First-principles data

formula  system  method  remark  result
rutile-phase TiO2 containing 1 La and 1 V in place of Ti atoms per 16 formula units  lowest-energy config. found, stress σ = 0, s.g. P1  r²SCAN+rVV10  not checked against measurements; the rutile cell is partly reconstructed; the rutile cell can't hold a distortion that may lower it  oxygen character of the valence-band-edge states 0.97; normalized projection of the CBM onto V atoms 0.45; normalized projection of the CBM onto Ti atoms 0.44; normalized projection of the CBM onto O atoms 0.11
(Ga, F) co-substituted perovskite SrZrO3 (1 Ga on Zr sites and 1 F on O sites per 8 formula units)  lowest-energy config. found, stress σ = 0, s.g. P1  r²SCAN+rVV10  not checked against measurements  oxygen character of the valence-band-edge states 0.95; normalized projection of the CBM onto Zr atoms 0.86; normalized projection of the CBM onto O atoms 0.07; normalized projection of the CBM onto Sr atoms 0.07
(Na, Nb) co-substituted perovskite CaTiO3 (4 Na on Ca sites and 4 Nb on Ti sites per 8 formula units)  one special quasirandom structure, stress-free, space group P1  r²SCAN+rVV10  not checked against measurements  oxygen character of the valence-band-edge states 0.96; normalized projection of the CBM onto Nb atoms 0.63; normalized projection of the CBM onto Ti atoms 0.30; normalized projection of the CBM onto O atoms 0.06
perovskite-phase GdScO3  (110) film, +2% biaxial epitaxial strain, Pnma  r²SCAN+rVV10  not checked against measurements; 4f levels left out  oxygen character of the valence-band-edge states 0.93; gadolinium character of the valence-band-edge states 0.06; normalized projection of the CBM onto Sc atoms 0.79; normalized projection of the CBM onto Gd atoms 0.15; normalized projection of the CBM onto O atoms 0.06
(110)-stacked superlattice of perovskite-structured SrZrO3 and BaZrO3  periodic 1/1 stack of cation planes, vanishing stress tensor, sp. gr. P42/nmc  r²SCAN+rVV10  not checked against measurements  oxygen character of the valence-band-edge states 0.97; normalized projection of the CBM onto Zr atoms 0.87; normalized projection of the CBM onto Sr atoms 0.06
perovskite BaTiO3 with 4 La for Ba and 4 Sc for Ti in 8 formula units  one quasi-random cell, stress-free, space group Cc  r²SCAN+rVV10  not checked against measurements  oxygen character of the valence-band-edge states 0.94; normalized projection of the CBM onto Ti atoms 0.82; normalized projection of the CBM onto O atoms 0.10
(In, F) co-substituted perovskite CaTiO3 (1 In on Ti sites and 1 F on O sites per 8 formula units)  lowest-energy config. found, stress σ = 0, s.g. P1  r²SCAN+rVV10  not checked against measurements  oxygen character of the valence-band-edge states 0.87; indium character of the valence-band-edge states 0.08; normalized projection of the CBM onto Ti atoms 0.95
8-formula-unit perovskite SrZrO3 supercell with 1 Bi_Sr and 1 K_Sr  lowest-energy config. found, stress σ = 0, s.g. P1  r²SCAN+rVV10  not checked against measurements; functionals give different space groups  oxygen character of the valence-band-edge states 0.88; bismuth character of the valence-band-edge states 0.08; normalized projection of the CBM onto Zr atoms 0.84; normalized projection of the CBM onto Sr atoms 0.08; normalized projection of the CBM onto O atoms 0.06
RP-structured Ba4Ti3O10  (001) growth plane, +2% equibiaxial in-plane strain, Fmm2  r²SCAN+rVV10  not checked against measurements  oxygen character of the valence-band-edge states 0.99; normalized projection of the CBM onto Ti atoms 0.86; normalized projection of the CBM onto O atoms 0.12
(111)-stacked superlattice of perovskite-structured CaTiO3 and CaHfO3  periodic 1/1 stack of cation planes, vanishing stress tensor, sp. gr. P21/c  r²SCAN+rVV10  not checked against measurements  oxygen character of the valence-band-edge states 0.95; normalized projection of the CBM onto Ti atoms 0.78; normalized projection of the CBM onto Hf atoms 0.14; normalized projection of the CBM onto O atoms 0.06